wurtzite CdSe (space group P63mc), -1.5% biaxial strain in the (11-20) plane; HSE06; theoretical minimum direct energy gap 1.579 eV [lab value: unstrained CdSe (hexagonal, P63mc): band gap 1.74 eV]
Ir<sub>10</sub>WTa (space group C2/m, no. 12); PBEsol; B<sub>0</sub> 368 GPa
Al<sub>5</sub>In<sub>2</sub>As<sub>4</sub>P<sub>3</sub> (space group R3m, no. 160), (0001) biaxial strain, ε = -0.5%; HSE06; theoretical E<sub>gap</sub> 1.52 eV
SnPdCu<sub>2</sub> (space group P4/mmm, no. 123); r2SCAN+rVV10; near-Fermi-level density of states (DOS, window half-width ≈ 0.4 eV) 0.359 states/eV per atom
ordered TiIn<sub>0.5</sub>Al<sub>1.5</sub> (space group Cmmm, no. 65); PET-OMat-S (machine-learned potential); B<sub>0</sub> 97 GPa
LaSbO<sub>4</sub> (lanthanum orthoantimonate) (space group I4<sub>1</sub>/a, no. 88); HSE06; density ρ 6.284 g/cm³; average nearest-neighbor distance ⟨d<sub>NN</sub>⟩ 1.990 Å; unit-cell edge length a 5.416 Å; unit cell dimension c 11.70 Å; average of the 4 shortest interatomic distances from the Sb site 1.891 Å
WCo2 (space group Fd-3m); r2SCAN; lowest zone-centre optic mode frequency (negative when imaginary) 103.5 1/cm
In<sub>3</sub>Ge (space group I4/mmm, no. 139), lattice parameters set to In<sub>3</sub>Sn values; BEEF-vdW (remark: doubtful); near-Fermi-level density of states (DOS, window half-width ≈ 0.2 eV) 0.529 states/eV per atom
Ag4Au4Ge (space group I4/mmm); MACE-MPA-0 (machine-learned potential); lowest zone-centre optic mode frequency (negative when imaginary) 50.81 1/cm
Cd2HgZn2Se5 (space group R3m); PET-OMAD-S+D3(BJ) (machine-learned potential); elastic tensor component C<sub>44</sub> 15.22 GPa; Poisson's ratio from the Hill-averaged bulk and shear moduli 0.364; isotropic aggregate V<sub>P</sub> 3.622 km/s; isotropic aggregate V<sub>S</sub> 1.674 km/s; elastic Debye temperature θ<sub>D</sub> 191.9 K
GaInSe<sub>3</sub> (space group Cc, no. 9); PBEsol; B<sub>0</sub> 29 GPa
MoRuAl (space group I4mm); r2SCAN; unit-cell edge length a 2.947 Å; unit cell dimension c 9.796 Å; density ρ 8.747 g/cm³; average nearest-neighbor distance ⟨d<sub>NN</sub>⟩ 2.599 Å
CuNi3In4 (space group Im-3m); PBEsol (remark: without LO-TO splitting); maximum zone-center phonon frequency (no LO-TO splitting) 200 1/cm
HgMn<sub>2</sub>MgTe<sub>4</sub> (space group Pm, no. 6); vdW-DF2 (remark: not the ground state); magnetization M 1.25 μB/atom
CaS<sub>2</sub> (calcium disulphide) (space group Immm, no. 71); N12 (remark: without LO-TO splitting); maximum zone-center phonon frequency (no LO-TO splitting) 493 1/cm
BaSrMnTeO6 (space group F-43m); r2SCAN (remark: not the ground state); highest zone-center phonon frequency of the computed cell 682.2 1/cm; maximum local spin moment 4.319 μ_B